Computed values

Crystal & Space group & System & Functional & Remark & Result \\
\hline
Cd$_6$SSe$_2$Te$_3$ & Pmm2 & Sb-for-Se substitution, 1 in 4 & r²SCAN & - & ΔE$_{sub}$ 2.12 eV \\
Pd$_3$Pb$_2$Te$_2$ & Pmmn & neutral Pd vacancy defect (10-fold site), 28-atom cell & r²SCAN & - & average DOS within approximately ±0.4 eV of the Fermi level 0.308 states/eV per atom \\
MnBiS2Br & C2/m & neutral Mn vacancy (next to 4 Br and 2 S), 30-atom cell & PBEsol & not the ground state & total spin moment per cell 23 μ_B; maximum local spin moment 4.177 μ_B \\
ordered In$_{0.375}$Ga$_{0.625}$P$_{0.5}$As$_{0.5}$ & Cm & - & PBEsol & - & enthalpy of formation -0.26 eV/atom \\
NbO$_2$I & - & free-standing 2D crystal & r²SCAN & - & valence band maximum below the vacuum level 5.94 eV \\
HfCoGe & Pnma & (100) surface, 12.8 Å film & r²SCAN & - & average DOS within approximately ±0.2 eV of the Fermi level 0.637 states/eV per atom \\
MgCd$_6$Se$_3$Te$_4$ & R3m & In-for-Cd substitution (site 5 of 6), 1 in 18 & BEEF-vdW & doubtful: the moment doesn't fit the electron count, so bands are partly filled on this k-mesh & total spin moment per cell 0.556 μ_B; maximum local spin moment 0.118 μ_B \\
PdGeSe$_4$ & - & neutral Ge vacancy defect in a sheet, 36-atom cell, from the pure elements & HSE06 & doubtful: it includes the strain energy of another functional's geometry & ΔE$_f$ 3.52 eV \\
Pd$_{12}$Ag$_3$Cu & P4/mmm & neutral Pd-on-Ag antisite defect (site 1 of 2), 32-atom cell, from the pure elements & r²SCAN+SOC & doubtful: it includes the strain energy of another functional's geometry & ΔE$_f$ 0.16 eV \\
Hf$_2$MnB$_2$ (101) & P4/mbm & 5.8 Å film & PBEsol & - & ⟨d$_{NN}$⟩ 2.114 Å; slab thickness between the outermost nuclei 5.090 Å; minimum atomic pair distance r$_{min}$ 1.714 Å \\
In$_3$O$_4$ & I4$_1$/amd & - & BEEF-vdW & - & average DOS within approximately ±0.4 eV of the Fermi level 0.199 states/eV per atom \\
KNa$_2$LaCl$_6$ & R3 & neutral La-on-Na antisite defect (site 2 of 2), 30-atom cell & r²SCAN & doubtful & total spin moment per cell 0.000 μ_B; maximum local spin moment 0.257 μ_B \\
ZrCrGe & P31m & neutral Zr vacancy defect, 27-atom cell & r²SCAN+rVV10 & - & average DOS within approximately ±0.4 eV of the Fermi level 0.583 states/eV per atom; spin polarization ratio near the Fermi energy -19.14 %; total spin moment per cell 21.82 μ_B; maximum local spin moment 3.034 μ_B \\
Nb$_3$W$_5$ & Im$\bar{3}$m & neutral W vacancy defect (next to 6 Nb and 2 W), 32-atom cell & TM & - & average DOS within approximately ±0.4 eV of the Fermi level 0.652 states/eV per atom \\
L12 TaCo$_3$ & Pm$\bar{3}$m & Sn-for-Ta substitution, 1 in 8 & r²SCAN & - & average DOS within approximately ±0.4 eV of the Fermi level 0.879 states/eV per atom \\
Ti$_5$AlSn$_2$ & I4/mcm & - & r²SCAN+D3(BJ)-ATM & - & average DOS within approximately ±0.4 eV of the Fermi level 1.023 states/eV per atom \\
Na3TaTe4 & R3m & - & HSE06 & - & V/N 32.5 Å^3/atom \\
Y3Ag3SnSe8 & R-3m & neutral Y vacancy, 30-atom cell, from the pure elements & GAM & doubtful: it includes the strain energy of another functional's geometry & ΔE$_f$ 5.02 eV \\
MoO$_2$ (311) & Fm$\bar{3}$m & 8.9 Å film & HSE06 & - & CBM depth below vacuum 3.52 eV \\
Hf$_6$NiSe$_2$ (10$\bar{1}$0) & P$\bar{6}$2m & 12.7 Å film & PET-OMat-S (machine-learned potential) & - & specific surface energy 1.01 J m-2 \\
RuIr$_2$Co (110) & P4/mmm & 7.5 Å film & optPBE-vdW & doubtful: it includes the strain energy of another functional's geometry & specific surface energy 2.94 J m-2 \\
MnAl & Pm-3m & (110) surface, 18.5 Å film & PBEsol & - & specific surface energy 1.99 J m-2 \\
Ge$_2$Bi$_2$Se$_5$ & - & free-standing 2D crystal & PBEsol & - & valence band maximum below the vacuum level 5.43 eV \\
InGa4As2Sb3 & F222 & Zn substituting for Ga (site 2 of 2), 1 in 12 & TM & doubtful: it includes the strain energy of another functional's geometry & ΔE$_{sub}$ 0.54 eV \\